| compound | symmetry | system | theory | remark | result |
|---|---|---|---|---|---|
| (010)-oriented NbMoAl$_{6}$ surface | C2/m, monoclinic | slab thickness = 9.7 Å | DFT (r2SCAN) | - | electronic DOS in a window of about ±0.2 eV centered on the Fermi energy 0.270 states/eV per atom; spin polarization ratio near the Fermi energy -0.19 %; maximum spin magnetic moment on a single atom 0.168 μ_B |
| (101)-oriented Nb$_{4}$VGa$_{3}$ surface | I4/mcm, tetragonal | slab thickness = 11.1 Å | DFT (r2SCAN) | - | electronic DOS in a window of about ±0.2 eV centered on the Fermi energy 0.824 states/eV per atom |
| Pt$_{2}$NiZn | I4/mmm, tetragonal | - | TM | - | electronic DOS in a window of about ±0.2 eV centered on the Fermi energy 0.882 states/eV per atom; ⟨v$_{F}$⟩ 2.958 10⁵ m/s; spin polarization ratio near the Fermi energy -64.23 %; maximum spin magnetic moment on a single atom 0.888 μ_B |
| ScGa | Cmcm | (100) surface, 7.9 Å film | r²SCAN+SOC | - | electronic DOS in a window of about ±0.2 eV centered on the Fermi energy 0.996 states/eV per atom |
| RbDyO$_{2}$ | R$\bar{3}$m, rhombohedral | - | SOGGA | - | electronic DOS in a window of about ±0.2 eV centered on the Fermi energy 1.270 states/eV per atom; ⟨v$_{F}$⟩ 0.464 10⁵ m/s; spin polarization ratio near the Fermi energy -100 %; maximum spin magnetic moment on a single atom 4.812 μ_B |
| ordered ZrS$_{0.5}$Se$_{0.5}$Te | Pm, monoclinic | nanosheet, number of layers: 2 | r²SCAN+rVV10+SOC | - | electronic DOS in a window of about ±0.2 eV centered on the Fermi energy 0.144 states/eV per atom |
| AgIn5 | - | (110) film, about 9 Å thick | vdW-DF2 | doubtful | electronic DOS in a window of about ±0.2 eV centered on the Fermi energy 0.455 states/eV per atom |
| ScRuCoP$_{2}$ | I$\bar{4}$m2, tetragonal | - | r²SCAN+rVV10 | - | electronic DOS in a window of about ±0.2 eV centered on the Fermi energy 0.402 states/eV per atom |